otherwise clean InAs(110), reaction H* + H* → H2(g) (recombinative desorption) at two top atoms that face each other across a trough (In-H and As-H), 1.57 nm² cell | r2SCAN+rVV10 | d(H–H) at the TS (bond formed): 1.30 Å | transition-state interatomic distance of the In–H bond broken in the reaction: 1.91 Å | transition-state interatomic distance of the As–H bond broken in the reaction: 1.69 Å | lower bound on the imaginary frequency of the transition state: 1039 cm^-1